DFT results

When the reaction Rh(C2H4)2(Cp)* → Rh(cyclo[CCHCHCHCH])(C2H4)2* + H* on Rh(111) precovered with 3.8 NH per nm² (simulation cell of 1.57 nm² in the surface plane) is calculated with harmonic transition-state theory on RPBE//rev-vdW-DF2 (remark: any barrier to entering the layer is left out; may be too fast, as any rise to the separated fragments isn't counted), the log₁₀ of the reaction probability per gas-surface collision at 300 °C, without blocking by the layer is -15.3.

We ran harmonic transition-state theory on RPBE//rev-vdW-DF2 on the reaction Ru(PhEt)(chd)* → Ru(cyclo[CH2CHCHCHCHCH])(PhEt)* + H* on Ru(0001) precovered with 5.0 O per nm² (1.59 nm² cell, PhEt: ethylbenzene, chd: 1,3-cyclohexadiene) (remark: any barrier to entering the layer is left out; may be too fast, as any rise to the separated fragments isn't counted) and found that its log₁₀ of the reaction probability per gas-surface collision at 300 °C, without blocking by the layer is -18.6.

When the bond-breaking step NH3* → NH2* + H* on fluorine-precovered molybdenum (110), 7.1 F nm⁻² (simulation cell of 1.12 nm² in the surface plane) is calculated with harmonic transition-state theory on optB88-vdW//rev-vdW-DF2 (remark: the same calculation in rev-vdW-DF2 missed its lab check on clean surfaces' barriers; the barrier may be too high, as the path starts above the reactants' lowest state; the layer rearranges into a higher form than its reference, and a lower one may exist; any barrier to entering the layer is left out), the log₁₀ of the reaction probability per gas-surface collision at 300 °C, without blocking by the layer is -2.4.

When the reaction AlH3(N(CH3)3)* → AlH2(N(CH3)3)* + H* on Ir(111) precovered with 11.6 F per nm² (simulation cell of 1.03 nm² in the surface plane) is calculated with harmonic transition-state theory on r²SCAN+rVV10//rev-vdW-DF2 (remark: the same calculation in rev-vdW-DF2 missed its lab check on clean surfaces' barriers; the saddle has no imaginary mode on a rigid slab; may be too fast, as any rise to the separated fragments isn't counted), the log₁₀ of the reaction probability per gas-surface collision at 300 °C, without blocking by the layer is 0.0.

When the reaction Al(C2H5)3* → Al(C2H5)2* + C2H5* on Al-terminated θ-CuAl2(001) precovered with 2.2 dmap per nm² (1.83 nm² cell, dmap: 1-dimethylamino-2-propoxide) is calculated with harmonic transition-state theory on rev-vdW-DF2 (remark: this method missed its lab check on clean surfaces' barriers; the layer rearranges into a higher form than its reference, and a lower one may exist; may be too fast, as any rise to the separated fragments isn't counted), the log₁₀ of the reaction probability per gas-surface collision at 300 °C, without blocking by the layer is -7.5.